First-principles data

With r2SCAN, we obtain for a Zn atom (bonded to 4 O; 3.12 Å from the defect) at interstitial H (charge -1; as H on metal; nearest metals Zn at 1.6 Å, In at 1.8 Å, Zn at 2.4 Å, Zn at 2.9 Å and Zn at 3.1 Å) in amorphous In-Zn oxide (In:Zn = 1:2) (remark: not checked against measurements; a learned potential made the glass; usually not the lowest form at this charge; without the cell's charged background, about 0.2 eV higher per unit of positive charge; with the core hole its sign may differ) an initial-state Zn 1s core-level shift (CLS) from the mean Zn binding energy in the defect-free film of 0.19 eV and a ΔEB(Zn 1s, initial state) with respect to the same site in the defect-free cell of -0.09 eV.

With r²SCAN + T-matrix and Boltzmann transport, we obtain for interstitial Cu in C [Fd-3m] (neutral, 1 unpaired electron, 1e20 defects/cm³) (remark: this method missed its lab check; leaves out scattering by the defect's spin or reorientation; rough, as its electronic state depends on the k-points; rough, as an atom is too loosely held to be harmonic; the force constants are rough) a phonon thermal conductivity degradation (T = 300 K) of 83 % and an added lattice thermal resistivity Δ(1/κL) at 300 K of 2.0 m K/kW.